Computed values

DFT-HSE06 run on CaCu2Si (R-3m), (11-20) surface, 4.1 Å film finished: ionization energy = 3.84 eV
DFT-HSE06 run on AgLi₄Lu (#191) finished: computed band gap = 0.00 eV
DFT-HSE06 run on CrKLiO₄(100) slab (#82), 8.3 Å film finished: computed band gap = 4.43 eV
DFT-PBEsol run on H₄NiRb₂(100) slab (#139), 14.6 Å film finished: ionization energy = 3.29 eV
r2SCAN+SOC run on NbPt₂(110) slab (#71), 9.1 Å film finished: work function = 4.83 eV
DFT (LDA) run on SSeTa, arsenic substitutional on sulfur in a sheet, 1 in 12 (remark: doubtful: it includes the strain energy of another functional's geometry) finished: substitution energy = 2.52 eV
DFT-PBEsol run on AlMoNTi (#164), neutral titanium antisite on the molybdenum site, 32-atom cell, from the pure elements finished: formation energy = -2.43 eV
HSE06@PBE run on GeSeSnTe (#6), nanosheet, 1 layer (remark: doubtful) finished: ionization energy = 4.14 eV